Crystal, Space group, System, observed, Method, Result
Al3N2As, I-4m2, on the lattice of Al3N2P, -, GGA-PBEsol, electronic DOS in a window of about ±0.2 eV centered on the Fermi energy 0.106 states/eV per atom
RuTa3, P4/mmm, -, -, HISS, electronic DOS in a window of about ±0.2 eV centered on the Fermi energy 0.282 states/eV per atom; mean carrier speed at the Fermi energy 7.551 10⁵ m/s
Cu2MgBaP2, P-3m1, -0.5% biaxial strain in the (11-20) plane, -, BEEF-vdW, electronic DOS in a window of about ±0.2 eV centered on the Fermi energy 0.073 states/eV per atom; ΔE vs. the undeformed cell 0.444 meV atom⁻¹; mean in-plane normal stress in the tension-positive convention -0.712 GPa
HfBe, Cmcm, -, -, r²SCAN, "electronic DOS in a window of about ±0.2 eV centered on the Fermi energy 1.009 states/eV per atom; mean carrier speed at the Fermi energy 3.011 10⁵ m/s; free-carrier plasma energy averaged over all directions 4.510 eV; bulk resistivity × MFP, directional mean 9.510 10⁻¹⁶ Ω m²"
MoW2Ta2, I4mm, -, -, TM, electronic DOS in a window of about ±0.2 eV centered on the Fermi energy 0.510 states/eV per atom
ordered Ti1.5Hf0.5In, P4/mmm, -, -, r²SCAN-L, electronic DOS in a window of about ±0.2 eV centered on the Fermi energy 0.933 states/eV per atom
Zr4BN3, Pm-3m, -, -, LDA (VWN), electronic DOS in a window of about ±0.2 eV centered on the Fermi energy 0.331 states/eV per atom
SnInRhRu, F-43m, -, -, GGA-PBEsol, electronic DOS in a window of about ±0.2 eV centered on the Fermi energy 0.547 states/eV per atom; mean carrier speed at the Fermi energy 3.606 10⁵ m/s; Voigt–Reuss–Hill shear modulus 55.97 GPa; isotropic Young's modulus in the Voigt–Reuss–Hill (VRH) scheme 152.3 GPa; elastic stiffness constant C11 234.6 GPa; elastic stiffness constant C12 155.7 GPa
Pt3GeSi2, C222, on the lattice of Pt3PdSi2, -, DFT-LDA, electronic DOS in a window of about ±0.2 eV centered on the Fermi energy 0.341 states/eV per atom
NbZrBa2O6, Fm-3m, at 6 GPa, -, r²SCAN, electronic DOS in a window of about ±0.2 eV centered on the Fermi energy 0.209 states/eV per atom
α-IrV, -, -, -, WC, electronic DOS in a window of about ±0.2 eV centered on the Fermi energy 0.645 states/eV per atom; mean carrier speed at the Fermi energy 2.789 10⁵ m/s
ordered NiGa0.5Al0.5, P63/mmc, -, -, vdW-DF2, electronic DOS in a window of about ±0.2 eV centered on the Fermi energy 0.497 states/eV per atom
Zr2In2N, R-3m, -, -, r²SCAN, electronic DOS in a window of about ±0.2 eV centered on the Fermi energy 0.435 states/eV per atom
NbTiHf2N, P4/mmm, -, -, HSE, electronic DOS in a window of about ±0.2 eV centered on the Fermi energy 0.428 states/eV per atom
RhTi3, Cmcm, -, -, DFT-LDA, electronic DOS in a window of about ±0.2 eV centered on the Fermi energy 1.041 states/eV per atom
Rh2BaGeAs, I4mm, +1.5% biaxial strain in the (001) plane, -, HISS+SOC, electronic DOS in a window of about ±0.2 eV centered on the Fermi energy 0.319 states/eV per atom; ΔE vs. the undeformed cell 5.530 meV atom⁻¹; mean in-plane normal stress in the tension-positive convention 2.481 GPa
W4ZrSc, F-43m, -1.5% biaxial strain in the (111) plane, -, vdW-DF3-opt2, electronic DOS in a window of about ±0.2 eV centered on the Fermi energy 0.667 states/eV per atom; ΔE vs. the undeformed cell 9.222 meV atom⁻¹; mean in-plane normal stress in the tension-positive convention -5.466 GPa
NiAs-type CrTe, -, -, "ordered moment 2.45 μB (NiAs type, for Cr)", DFT-LDA, electronic DOS in a window of about ±0.2 eV centered on the Fermi energy 0.800 states/eV per atom; mean carrier speed at the Fermi energy 3.464 10⁵ m/s; spin polarization P close to the Fermi level 5.16 %; largest on-site spin moment 2.750 μ_B
SnInMg6, P-6m2, -, -, AM05, electronic DOS in a window of about ±0.2 eV centered on the Fermi energy 0.379 states/eV per atom
NiCuYGe2, I-4m2, -, -, GGA-PBEsol, electronic DOS in a window of about ±0.2 eV centered on the Fermi energy 0.393 states/eV per atom; Voigt–Reuss–Hill shear modulus 56.48 GPa; isotropic Young's modulus in the Voigt–Reuss–Hill (VRH) scheme 147.1 GPa; elastic stiffness constant C11 202.7 GPa; elastic stiffness constant C12 58.41 GPa; elastic stiffness constant C13 100.8 GPa
CuSr2O4, I4/mmm, -, -, AM05, electronic DOS in a window of about ±0.2 eV centered on the Fermi energy 0.656 states/eV per atom
Sn2AuCu2Ag, I4mm, -, -, DFT-LDA, electronic DOS in a window of about ±0.2 eV centered on the Fermi energy 0.310 states/eV per atom
ordered VS1.5Se0.5, Pm, -, -, HSE, electronic DOS in a window of about ±0.2 eV centered on the Fermi energy 0.111 states/eV per atom; spin polarization P close to the Fermi level 73.79 %; largest on-site spin moment 1.304 μ_B
InZnTi4O2, P-6m2, -, -, GGA-PBEsol, electronic DOS in a window of about ±0.2 eV centered on the Fermi energy 0.653 states/eV per atom